Computed values

Task: estimate the RPBE//rev-vdW-DF2 result for RhCl(CO)2 adsorbed on Rh(111) precovered with 9.9 Si per nm² (1.01 nm² cell) (remark: the same calculation in rev-vdW-DF2 missed its lab check on clean surfaces; a pose with a barely broken bond is lower; an adsorbed state may be short-lived; it may split as it lands).
Answer: adsorption energy ΔE_ads (exothermic negative) -1.65 eV and E_ads − E_ads(clean surface), positive if weaker 0.27 eV

Q: What does RPBE-D3//r2SCAN+rVV10 give for CO2/Ge(100)-p(2×2), clean surface with buckled dimers (molecular adsorption, coverage 0.78 nm⁻²) (remark: the same calculation in r2SCAN+rVV10 missed its lab check)?
A: The adsorbate binding energy E_b (more negative = stronger binding) is -0.23 eV.

Q: What does r2SCAN+rVV10 give for N2O adsorbed on bare MgO(100) (coverage 0.71 per nm², intact)?
A: The adsorbate binding energy E_b (more negative = stronger binding) is -0.33 eV.

Task: estimate the r2SCAN+rVV10 result for HfCp2Cl2 adsorbed on hydroxylated monoclinic HfO2(-111), with 2.3 terminal OH and 2.3 bridging OH per nm² (molecular adsorption, coverage 0.76 nm⁻²) (remark: not checked against measurements).
Answer: adsorbate binding energy E_b (more negative = stronger binding) -1.62 eV